1. Sc3RbCu2O6 (space group C2/m): WC (remark: doubtful: it includes the strain energy of another functional's geometry) enthalpy of mixing ΔH_mix from the R-3m end members ScCuO2 and ScRbO2 136.8 meV/atom